## α-cristobalite SiO2(101) with 4.9 single silanols per nm², band of the Hf-O stretch of OH bonded to Hf (mixed with the motion of the slab's own bonds; Hf-O stretch of O bonded to Hf and Si; 2 modes per cell) at the reacting site after the step O-HfI3* + H2O → O-HfI2(OH)* + HI (earlier: HfI4 binds at O-H and loses I as HI), 1.6 nm² cell
r²SCAN+rVV10 results
remark: the product may have lower forms
average length of the stretching bonds: 1.973 Å
bond-parallel Cartesian force constant k∥ between the two bonded atoms: 18.0 eV/Å²

## cubic lanthanum(III) oxide in No. 206, B dopant on an O site
r²SCAN with HSE06 band edges results
remark: an unsure finite-size correction; such peaks were too low in GaN
emission maximum assuming radiative electron capture by a center of charge +5: 1.69 eV